BaZnPF (space group P4/nmm) by HSE06 hybrid DFT => computed energy band gap 1.2 eV